Computed values

compound & symmetry & system & functional & remark & result \\
\hline
Ba$_{2}$LuVO$_{6}$ & Fm-3m & - & DFT (PBEsol) & without LO-TO splitting & maximum zone-center phonon frequency (no LO-TO splitting) 765 cm⁻¹ \\
HfPd$_{2}$ & Fddd & - & WC & - & density of states N(E) averaged over approximately E$_{F}$ ± 0.2 eV 0.301 states/eV per atom \\
GaAlS$_{2}$Se & Cm & biaxially strained by +1% in the (100) plane, cell otherwise fixed & rVV10 & - & elastic strain energy 1.364 meV per atom; average in-plane normal stress (+ tensile, − compressive) 0.917 GPa \\
PdAuIn$_{2}$ & P-3m1 & - & DFT (PBEsol) & - & formation enthalpy -0.35 eV/atom \\